formula  symmetry  system  theory  remark  result
Mn4Ni3Cu8Al  P4/mmm  -  r²SCAN  -  crystallographic density D_x 8.03 g/cm^3; energy above the convex hull of competing phases 73 meV per atom; E_coh 3.96 eV atom⁻¹; density of states at the Fermi level 0.45 per eV per atom
Ba₂YO₄  I4/mmm, no. 139  -  r²SCAN  -  formation energy from the elements -2.92 eV atom⁻¹
K₂Fe₂TiO₆  C222₁, no. 20  -  r²SCAN  -  net spin moment 0.00 μB/atom
Ti₆VTc₃O₂₀  I4₁md, no. 109  -  r²SCAN+U  not an altermagnet  degree of spin polarisation of a current flowing in the best direction 0.00 %; maximum altermagnetic spin splitting 0.00 eV; avg. altermagnetic splitting ΔE_avg 0.000 eV
ScPdBe₂  Fm3̄m, no. 225  (110)-oriented surface  r²SCAN  -  surface energy 1.73 J/m²
LuNi₇O₈  I4/mmm, no. 139  -  r²SCAN+U  -  crystallographic density D_x 7.59 g/cm^3; energy above the convex hull of competing phases 162 meV per atom; density of states at the Fermi level 0.26 per eV per atom
Co₂FeRuS₅  I4̄m2, no. 119  -  r²SCAN+rVV10  -  formation energy from the elements -0.49 eV atom⁻¹
CaCd₂Cl₆  C2/m, no. 12  -  r²SCAN  -  G 8 GPa; modulus of elasticity 20 GPa